DFT results

When F on N's site next to Mn on Ga's site in wurtzite GaN (P63mc) (charge -1, spin 5/2, about C1 symmetry, nucleus: Ga with 3 N at 2.00 to 2.06 Å, 3.08 Å from the atom with the most spin) is calculated with DD-PBE0 on HSE06 geometries (remark: the isotropic part lacks core polarization), the isotropic hf interaction constant a of ⁶⁹Ga is -7.01 MHz and the axial hyperfine coupling constant b of ⁶⁹Ga (with A∥ = a + 2b) is 0.63 MHz.